Simulation summary

crystal & space group & system & experimental value & functional & remark & result \\
\hline
Cu$_2$HgSiS$_4$ & Pmn2$_1$ & v$_{Hg}$ defect, in the growth that favours it most & - & r²SCAN with HSE06 band edges & further charges may be stable & E$_f$(q = -2, E$_F$ = E$_{VBM}$) 2.46 eV \\
wurtzite AlN & P63mc & Si on Al's site next to interstitial N & - & HSE06 & the host may rearrange around Si_Al–N_i(-2) & E$_{bind}$ (energy cost of separating the pair) for n-type limit, E$_F$ = E$_c$ 1.89 eV \\
MgZn7Se8 & F-43m & interstitial Se, in the growth that favours it most & - & r²SCAN with HSE06 band edges & - & E$_f$(q = +2, E$_F$ = E$_{VBM}$) 1.60 eV; E$_f$(q = +1, E$_F$ = E$_{VBM}$) 1.87 eV; E$_f$(q = 0, E$_F$ = E$_{VBM}$) 2.23 eV; E$_f$(q = -1, E$_F$ = E$_{VBM}$) 5.68 eV; E$_f$(q = -2, E$_F$ = E$_{VBM}$) 7.74 eV \\
monoclinic HfO$_2$ & P2$_1$/c & (Ba$_{Hf}$ + Ti$_{Hf}$) complex & - & r2SCAN & the host may rearrange around Ba_Hf–Ti_Hf(0) & transition level ε(0/2-) measured from the VBM 0.93 eV \\
schafarzikite-type MnSb$_2$O$_4$ & - & - & density = 5.31 g/cm³ (Pb3O4 type, X-ray density) & r²SCAN+U & - & ΔE$_{hull}$ 0.0 meV/atom; density 5.22 g/cc; ΔH$_f$ (incl. SOC) -1.662 eV/atom \\
antifluorite Na2Se & Fm-3m & Ca on Na's site, in the growth that favours it most & - & r²SCAN+rVV10 with HSE06 band edges & - & E$_{form}$ (E$_F$ at midgap) -0.54 eV \\
Cu$_2$MgSiSe$_{3.583}$S$_{0.417}$ & Pmn2$_1$ & random substitutional alloy & - & HSE06 & - & computed energy band gap 2.19 eV \\
Nb4O5 & P42/nmc & (001) surface, ending in 2 Nb over 5 O & - & r2SCAN & - & vertical relaxation of surface niobium (negative towards the centre of the slab) -0.29 Å \\
Rh2O3(II)-type Al$_2$O$_3$ & - & Dy$_{Al}$ defect & - & r²SCAN with HSE06 band edges & - & 0–0 transition energy for electron capture starting from charge state +1 6.16 eV; relaxation energy for electron capture in charge state +1 1.59 eV; mean energy of the phonons coupled to electron capture by a center of charge +1 76 meV; lower-bound Huang-Rhys factor for capture of an electron by the defect with charge +1 21.0; classical electron capture barrier for charge state +1 3.27 eV; peak photon energy emitted if electron capture by the +1 charge state is radiative 4.56 eV \\
LaPS & Pnma & - & - & r2SCAN & - & atomic volume 23.4 Å3/atom \\
Li$_5$TlO$_4$ & P4$_2$/nmc & Cl$_{O}$ defect, site 8g at 0.25 0.64 0.02 & - & r²SCAN with HSE06 band edges & further charges may be stable & number of unpaired electrons in the +1 charge state 0.00; number of unpaired electrons in the 0 charge state 1 \\
bixbyite In2O3 & Ia-3 & Ru on In's site, site 8a at 0 0 0, in the growth that favours it most & - & r²SCAN with HSE06 band edges & further charges may be stable & E$_{form}$ (E$_F$ at midgap) -0.93 eV \\